First-principles data

compound; system; functional; remark; result
OH-covered wurtzite ZnO(0001) with 5.6 bridging OH groups per nm²; reaction O-H* + In(NMe2)3 → O-In(NMe2)2* + HNMe2 (first ligand exchange), 1.08 nm² cell; r2SCAN+rVV10; the polar slab has an unscreened field; "Bader charge of the reacting In atom at the transition state 1.80 e; Bader charge of the reacting N atom at the transition state -1.18 e"
amorphous InGaZnO4 with 6.9 OH per nm²; "reaction [C4H9S]* + MoO2Cl2 → Cl* + [C4H9S]MoO2Cl at a full inhibitor layer of butanethiol (bound by BuSH + OH* → C4H9S* + H2O; 5.2 per nm²), less one molecule per cell,, 1.16 nm² cell"; r2SCAN+rVV10; "an unconfirmed saddle; one patch of a glass that a learned potential made; the slab has a lower form"; "Bader charge of the reacting In atom at the transition state 1.86 e; Bader charge of the reacting S atom at the transition state -0.46 e; Bader charge of the reacting Mo atom at the transition state 2.41 e; Bader charge of the reacting Cl atom at the transition state -0.62 e"
InN(0001):H; reaction GaCH3(g) + H* → GaH(CH3)* (insertion in a surface bond) at a surface In atom, H on three top atoms in four, 1.30 nm² cell; r2SCAN+rVV10; -; "Bader charge of the reacting In atom at the transition state 1.27 e; Bader charge of the reacting H atom at the transition state -0.35 e; Bader charge of the reacting Ga atom at the transition state 0.70 e"
hydroxylated MgO(111), with 13.1 bridging OH per nm²; reaction O-H* + InMe3 → O-InMe2* + CH4 (first ligand exchange), 0.91 nm² cell; r2SCAN+rVV10; charges from the smooth valence density; "Bader charge on the reacting In atom in the transition state 1.49 e; Bader charge on the reacting C atom in the transition state -0.37 e"